Computed values

4H-SiC (P63mc), F on C's site next to a vacancy of Si, 4H polytype, charge 0, spin 1/2, on the hexagonal site of C and the quasi-cubic site of Si, about C1 symmetry, nucleus: C with 4 Si at 1.88 to 1.90 Å, 2.93 Å from the atom with the most spin
functional: PBEsol on HSE06 geometries
isotropic ¹³C hyperfine coupling constant: 10.7 MHz
b(¹³C) (where A∥ = a + 2b): 5.84 MHz
site spin magnetisation (Voronoi-cell integration): 0.051 electrons